Simulation summary

InGaAlN3 (P21) / PET-OMat-S (machine-learned potential) / bulk elastic modulus: 157 GPa
HfZrN2 (C2/m) / PET-OMat-S (machine-learned potential) / bulk elastic modulus: 245 GPa
Sc3AlN4 (C2/m) / SevenNet-l3i5 (machine-learned potential) / bulk elastic modulus: 205 GPa
GaAlPSb (R3m) / PET-MAD-S 1.6 (machine-learned potential) / bulk elastic modulus: 62 GPa